Computed values

Au8In2Ge in Immm by r²SCAN → incompressibility 115 GPa
Ru1 Ti2 Zr1 in P4/mmm by r²SCAN → λ at the reflectance dip 400 nm, reflectivity at the dip 54 %
N8 Ti7 W1 in Fm-3m by r²SCAN → 3d-projected local density of states at the Fermi level per eV per titanium atom 0.67, 5d-projected local density of states at the Fermi level per eV per tungsten atom 0.82, 2p-projected local density of states at the Fermi level per eV per nitrogen atom 0.11
Fe3 Ga1 Pt12 in P4/mmm by r²SCAN → average atomic basin volume of iron from Bader analysis 9.5 Å³, average atomic basin volume of platinum from Bader analysis 16.4 Å³, average atomic basin volume of gallium from Bader analysis 10.3 Å³
Al1 Ni6 Si1 in P4/mmm by r²SCAN → real part of the dielectric constant at a wavelength of 633 nm -13, imaginary dielectric function ε_2(633 nm) 28
O6 Ru1 Sb1 Zn1 in P4_2nm by r²SCAN → shear elastic modulus 81.9 GPa, E 216 GPa, negative ratio of transverse to axial strain 0.32, crystal density 6.42 g/cc, bulk modulus 196 GPa, universal anisotropy factor A_U 2.5
GaTi2V2S8 in Imm2 by r²SCAN → ratio of bulk to shear moduli (K/G) 1.72, v_l 5.93 km/s, shear sound velocity 3.40 km/s, Debye velocity 3.77 km/s, Debye temperature 423 K, minimum phonon thermal conductivity 1.0 W/m-K
Cl7 K2 Pu2 in Cmmm by r²SCAN+U → average atomic basin volume of potassium from Bader analysis 21.8 Å³, average atomic basin volume of plutonium from Bader analysis 22.4 Å³, average atomic basin volume of chlorine from Bader analysis 33.5 Å³
Ir2 Mo1 Zn2 in Cmmm by r²SCAN → formation energy from the elements -0.2 eV atom⁻¹
Ca2 Co1 N1 Pd1 in P4/mmm by r²SCAN → 3d-projected local density of states at the Fermi level per eV per calcium atom 0.080, 3d-projected local density of states at the Fermi level per eV per cobalt atom 0.078, 4d-projected local density of states at the Fermi level per eV per palladium atom 0.030, 2p-projected local density of states at the Fermi level per eV per nitrogen atom 0.015
Ir6 Nb1 V1 in P-6m2 by r²SCAN → ε_2^inter(3 eV) 34, ε_2^inter(5 eV) 13
Au1 Bi2 Ni1 in P-3m1 by r²SCAN → average atomic basin volume of nickel from Bader analysis 14.0 Å³, average atomic basin volume of gold from Bader analysis 24.1 Å³, average atomic basin volume of bismuth from Bader analysis 25.9 Å³
C21H15FO in C2 by r²SCAN+rVV10 → electron effective mass 2.40 m₀
La5Si3N in I4/mcm by r²SCAN → 5d-projected local density of states at the Fermi level per eV per lanthanum atom 0.89, 4f-projected local density of states at the Fermi level per eV per lanthanum atom 0.068, 3p-projected local density of states at the Fermi level per eV per silicon atom 0.12, 2p-projected local density of states at the Fermi level per eV per nitrogen atom 0.069
Cu2NpI6 in C2/m by r²SCAN+rVV10 → total magnetic moment per atom 0.3 μ_B/atom
Mn3Pd5Sn2 in R-3m by r²SCAN → occupation n_3d per Mn atom 5.4, normalized first moment of the occupied Mn 3d projected density of states about E_F -3.45 eV, occupation n_4d per Pd atom 9.4, normalized first moment of the occupied Pd 4d projected density of states about E_F -3.48 eV, occupation n_5s per Sn atom 1.4, normalized first moment of the occupied Sn 5s projected density of states about E_F -8.40 eV